First-principles data

Al1 As2 In5 Sb4 (#156) was studied in DFT (PBEsol), where its G_VRH equals 22.50 GPa, its E_Hill equals 58.34 GPa, its elastic stiffness coefficient c11 equals 81.38 GPa, its elastic stiffness coefficient c12 equals 33.52 GPa, its elastic stiffness coefficient c13 equals 27.89 GPa and its elastic stiffness coefficient c33 equals 88.91 GPa.
SrAg2Te2 (P-3m1) was studied in HISS+SOC (remark: doubtful: the cell is unstable against strain in DFT), where its G_VRH equals 11.43 GPa, its E_Hill equals 31.45 GPa, its elastic stiffness coefficient c11 equals 69.12 GPa, its elastic stiffness coefficient c12 equals 29.94 GPa, its elastic stiffness coefficient c13 equals 28.35 GPa and its elastic stiffness coefficient c33 equals 67.19 GPa.
Within MACE-MPA-0 (machine-learned potential), the sodium tantalum bismuth oxide Na2TaBiO6 (#225) is found to have a G_VRH of 82.00 GPa, an E_Hill of 205.4 GPa, an elastic stiffness coefficient c11 of 313.3 GPa, an elastic stiffness coefficient c12 of 50.60 GPa, an elastic stiffness coefficient c44 of 59.25 GPa and a Poisson's ratio from the Hill-averaged bulk and shear moduli of 0.252.
Within SevenNet-l3i5 (machine-learned potential), Mg4Zn3Ga intermetallic (#123) is found to have a G_VRH of 6.98 GPa, an E_Hill of 19.96 GPa, an elastic stiffness coefficient c11 of 51.27 GPa, an elastic stiffness coefficient c12 of 46.30 GPa, an elastic stiffness coefficient c13 of 46.96 GPa and an elastic stiffness coefficient c33 of 47.94 GPa.
Within HSEsol, Nb2FeMn intermetallic (#225) (remark: doubtful) is found to have a G_VRH of 55.35 GPa, an E_Hill of 144.6 GPa, an elastic stiffness coefficient c11 of 199.6 GPa, an elastic stiffness coefficient c12 of 86.32 GPa, an elastic stiffness coefficient c44 of 54.51 GPa and a Poisson's ratio from the Hill-averaged bulk and shear moduli of 0.306.
Within PET-OMAD-S+D3(BJ) (machine-learned potential), H1 Ta1 Te2 (#160) is found to have a G_VRH of 48.08 GPa, an E_Hill of 114.7 GPa, an elastic stiffness coefficient c11 of 145.9 GPa, an elastic stiffness coefficient c12 of 11.25 GPa, an elastic stiffness coefficient c13 of 37.84 GPa and an elastic stiffness coefficient c33 of 97.09 GPa.
Within PET-MAD-S 1.6 (machine-learned potential), HfAgZn4 intermetallic (#123) is found to have a G_VRH of 36.59 GPa, an E_Hill of 97.36 GPa, an elastic stiffness coefficient c11 of 119.3 GPa, an elastic stiffness coefficient c12 of 88.40 GPa, an elastic stiffness coefficient c13 of 82.05 GPa and an elastic stiffness coefficient c33 of 117.9 GPa.
FeCo4Zn3 intermetallic (#123) was studied in MACE-MPA-0 (machine-learned potential), where its G_VRH equals 69.81 GPa, its E_Hill equals 183.4 GPa, its elastic stiffness coefficient c11 equals 213.6 GPa, its elastic stiffness coefficient c12 equals 143.8 GPa, its elastic stiffness coefficient c13 equals 143.0 GPa and its elastic stiffness coefficient c33 equals 193.2 GPa.
TaZrMn4 intermetallic (#216) was studied in HSE06 hybrid DFT (remark: doubtful), where its G_VRH equals 88.94 GPa, its E_Hill equals 209.1 GPa, its elastic stiffness coefficient c11 equals 209.3 GPa, its elastic stiffness coefficient c12 equals 56.23 GPa, its elastic stiffness coefficient c44 equals 98.33 GPa and its Poisson's ratio from the Hill-averaged bulk and shear moduli equals 0.175.
Within r2SCAN meta-GGA, chalcopyrite MgSnP2 is found to have a G_VRH of 29.84 GPa, an E_Hill of 77.39 GPa, an elastic stiffness coefficient c11 of 89.59 GPa, an elastic stiffness coefficient c12 of 49.19 GPa, an elastic stiffness coefficient c13 of 51.70 GPa and an elastic stiffness coefficient c33 of 86.37 GPa.
Within DFT (PBEsol), Ca2 Li1 Na1 P1 Sb1 (#6) is found to have a G_VRH of 15.14 GPa, an E_Hill of 39.66 GPa, a highest Γ-point phonon frequency of the simulation cell of 341.1 1/cm, a Poisson's ratio from the Hill-averaged bulk and shear moduli of 0.310, an aggregate compressional wave velocity V_P of 4.518 km/s and a polycrystalline transverse sound velocity of 2.373 km/s.
Within PET-OMat-S+D3(BJ) (machine-learned potential), Rb2BaThTe4 (P2/m) is found to have a G_VRH of 13.43 GPa, an E_Hill of 34.07 GPa, a Poisson's ratio from the Hill-averaged bulk and shear moduli of 0.268, an aggregate compressional wave velocity V_P of 2.849 km/s, a polycrystalline transverse sound velocity of 1.603 km/s and a Debye temperature Θ_D from the average sound velocity of 153.1 K.
hafnium monosilicide (#225) was studied in PET-OMAD-S (machine-learned potential), where its G_VRH equals 48.27 GPa, its E_Hill equals 127.8 GPa, its ΔE relative to Pnma equals 279.4 meV atom⁻¹, its Poisson's ratio from the Hill-averaged bulk and shear moduli equals 0.324, its aggregate compressional wave velocity V_P equals 4.477 km/s and its polycrystalline transverse sound velocity equals 2.284 km/s.
RuCu2Ag intermetallic (#156) was studied in MACE-MPA-0 (machine-learned potential), where its G_VRH equals 51.44 GPa, its E_Hill equals 137.8 GPa, its elastic stiffness coefficient c11 equals 235.7 GPa, its elastic stiffness coefficient c12 equals 135.6 GPa, its elastic stiffness coefficient c13 equals 82.82 GPa and its elastic stiffness coefficient c33 equals 221.3 GPa.
Within DFT (PBEsol), Hg3Se2Te (C222) is found to have a G_VRH of 13.91 GPa, an E_Hill of 38.04 GPa, a Poisson's ratio from the Hill-averaged bulk and shear moduli of 0.367, an aggregate compressional wave velocity V_P of 2.877 km/s, a polycrystalline transverse sound velocity of 1.318 km/s and a Debye temperature Θ_D from the average sound velocity of 141.3 K.
Within PBE0, Ba1 Fe1 O6 Sr1 Ta1 (#216) (remark: not the ground state) is found to have a G_VRH of 98.04 GPa, an E_Hill of 247.7 GPa, a highest Γ-point phonon frequency of the simulation cell of 843.1 1/cm, a maximum site-projected spin moment of 4.207 μ_B, a Poisson's ratio from the Hill-averaged bulk and shear moduli of 0.263 and an aggregate compressional wave velocity V_P of 6.519 km/s.
Within PET-OMAD-S (machine-learned potential), C5 Si2 Ta2 Ti1 (#156) is found to have a G_VRH of 82.69 GPa, an E_Hill of 217.6 GPa, an elastic stiffness coefficient c11 of 329.2 GPa, an elastic stiffness coefficient c12 of 117.4 GPa, an elastic stiffness coefficient c13 of 127.9 GPa and an elastic stiffness coefficient c33 of 372.8 GPa.
Within PET-OMAD-S (machine-learned potential), the yttrium indium gallium selenide Y4InGa3Se2 (#6) is found to have a G_VRH of 47.09 GPa, an E_Hill of 116.7 GPa, a highest Γ-point phonon frequency of the simulation cell of 256.8 1/cm, a mixing energy relative to Y2Ga2Se and Y2In2Se in the R-3m structure of 11.28 meV atom⁻¹, a Poisson's ratio from the Hill-averaged bulk and shear moduli of 0.239 and an aggregate compressional wave velocity V_P of 4.692 km/s.
Within PET-OMat-S (machine-learned potential), the sodium lithium thallium antimonide NaLiTlSb (#160) is found to have a G_VRH of 6.43 GPa, an E_Hill of 16.83 GPa, an elastic stiffness coefficient c11 of 40.13 GPa, an elastic stiffness coefficient c12 of 12.65 GPa, an elastic stiffness coefficient c13 of 7.64 GPa and an elastic stiffness coefficient c33 of 14.26 GPa.
Within PET-OMat-S (machine-learned potential), Be4 Mg1 Se4 Te1 (#44) is found to have a G_VRH of 33.74 GPa, an E_Hill of 85.63 GPa, a Poisson's ratio from the Hill-averaged bulk and shear moduli of 0.269, an aggregate compressional wave velocity V_P of 5.070 km/s, a polycrystalline transverse sound velocity of 2.850 km/s and a Debye temperature Θ_D from the average sound velocity of 347.0 K.
Within PBEsol+D3(BJ), the cesium aluminum bromide Cs2AlBr5 (#123) is found to have a G_VRH of 9.99 GPa, an E_Hill of 25.24 GPa, an elastic stiffness coefficient c11 of 35.91 GPa, an elastic stiffness coefficient c12 of 1.90 GPa and an elastic stiffness coefficient c13 of 9.74 GPa.
As1 Mg2 Rb2 Sb1 (#99) was studied in PET-MAD-S 1.6 (machine-learned potential), where its G_VRH equals 16.95 GPa, its E_Hill equals 41.26 GPa, its elastic stiffness coefficient c11 equals 59.00 GPa, its elastic stiffness coefficient c12 equals 6.93 GPa, its elastic stiffness coefficient c13 equals 13.31 GPa and its elastic stiffness coefficient c33 equals 36.63 GPa.
Within PET-MAD-S 1.6 (machine-learned potential), the beryllium zinc sulfide BeZnS2 (#115) is found to have a G_VRH of 48.13 GPa, an E_Hill of 121.1 GPa, a ΔE relative to I-42d of 18.93 meV atom⁻¹, a Poisson's ratio from the Hill-averaged bulk and shear moduli of 0.258, an aggregate compressional wave velocity V_P of 6.591 km/s and a polycrystalline transverse sound velocity of 3.763 km/s.
ZrAgAl intermetallic (#187) was studied in MACE-MPA-0 (machine-learned potential), where its G_VRH equals 53.10 GPa, its E_Hill equals 133.9 GPa, its elastic stiffness coefficient c11 equals 189.8 GPa, its elastic stiffness coefficient c12 equals 76.43 GPa, its elastic stiffness coefficient c13 equals 56.26 GPa and its elastic stiffness coefficient c33 equals 114.9 GPa.